DFT results

GGA-PBEsol run on Hf2Ir (#139) finished: formation energy from the elements = -0.67 eV per atom
PBEsol+DMFT run on CoS2O6F2 (P-3), sheet, 2 layers finished: highest long-lived on-site d-electron moment in the paramagnetic (PM) phase = 2.876 Bohr magnetons, largest equal-time local magnetic moment of any d shell = 2.898 Bohr magnetons
GGA-PBEsol run on Sr5InGa5 (#187), neutral helium interstitial defect, periodic cell with 33 atoms finished: average DOS within approximately ±0.4 eV of the Fermi level = 0.525 states/eV per atom
rMS-RPBEl run on NbIr, (001) film, about 10 Å thick, with V for the outermost Nb finished: average DOS within approximately ±0.2 eV of the Fermi level = 0.931 states/eV per atom